Calculated properties

With PBE, we obtain for Mg6ZnO7 (R-3m) an a-axis lattice constant of 3.017 Å, a lattice parameter c of 51.69 Å, a density ρ of 3.950 g/cm3 and a mean nearest-neighbour (NN) spacing of 2.128 Å.
With HSE06@PBE, we obtain for W$_{2}$Mo$_{2}$Se$_{7}$Te (Pm) ((100)-plane biaxial strain: +1.5%, cell clamped out of plane) a computed min. direct gap of 1.708 eV.
Calculations on ordered Sc$_{0.5}$In$_{0.5}$N (Pmn2$_{1}$) (uniaxially strained by +2.4% along [001]) with PBEsol yield a low-frequency dielectric constant of 12.6.
With PBE, we obtain for GaAl$_{6}$Sb$_{7}$ (I$\bar{4}$m2) ((001)-plane biaxial strain: +1%, cell clamped out of plane) an electron band mass of 0.12 m0.
Calculations on Cd7Al (P4/mmm) with PET-OMat-S (machine-learned potential) yield a c$_{11}$ of 57.69 GPa, a c$_{12}$ of 31.81 GPa, a c$_{13}$ of 32.01 GPa, a c$_{33}$ of 58.96 GPa and a c$_{44}$ of -5.08 GPa.
Calculations on Co$_{2}$AgCu (P2/m) ((001)-plane biaxial strain: +0.75%) with PBEsol yield a longest Cu bond length in the first coordination shell of 2.626 Å and an out-of-plane strain normal to (001) of -0.499 %.
With PBEsol, we obtain for Ga$_{4}$C (R$\bar{3}$m) (remark: doubtful: it includes the strain energy of another functional's geometry) a formation energy of 0.30 eV atom⁻¹.
Calculations on Hf$_{2}$ZrTiO$_{8}$ (Pmm2) (under an applied pressure of 4.5 GPa) with r2SCAN yield a m$_{h}$* (harmonic average over directions) of 1.583 m0.
With PBEsol, we obtain for Si$_{3}$C (P$\bar{4}$m2) ((001)-plane biaxial strain: +1.2%) an electronic DOS in a window of about ±0.2 eV centered on the Fermi energy of 0.124 states/eV per atom, a strain energy E$_{s}$ of 2.652 meV atom⁻¹ and a mean biaxial stress (tension positive) of 2.639 GPa.
Calculations on ordered Mg$_{0.75}$Zn$_{0.25}$O (Pmmm) ([001]–[100] shear strain: +2.25%) with PBE yield a mean nearest-neighbour (NN) spacing of 2.107 Å, a minimum first-shell distance around Zn of 2.133 Å and a longest Zn bond length in the first coordination shell of 2.199 Å.
With PBEsol, we obtain for TaIrO4 (P21/c) (at 15 GPa) (remark: doubtful: the gap is so narrow that the bands may be inverted) an electron band mass of 0.99 m0.
With HSE06, we obtain for AlBAs$_{2}$ (Cm) a computed min. direct gap of 1.544 eV.
With PBE+D3(BJ), we obtain for NbW$_{3}$Se$_{4}$Te$_{4}$ (Pm) ([010]–[100] shear strain: +1.5%) a mean nearest-neighbour (NN) spacing of 2.611 Å, a minimum first-shell distance around Te of 2.720 Å and a longest Te bond length in the first coordination shell of 2.762 Å.
Calculations on MgInNH$_{2}$ (P$\bar{6}$m2) with PBE (remark: doubtful: it includes the strain energy of another functional's geometry) yield a formation energy of 0.46 eV atom⁻¹.
With MACE-MPA-0+D3(BJ) (machine-learned potential), we obtain for Y$_{2}$GaAlN$_{4}$ (Cmmm) a V/N of 12.5 Å³ per atom.
Calculations on HfNb$_{2}$Mo$_{3}$N$_{6}$ (P$\bar{6}$m2) (ordering with P$\bar{6}$m2 symmetry, 17% of pairs unlike) with PBEsol yield a V/N of 10.3 Å³ per atom.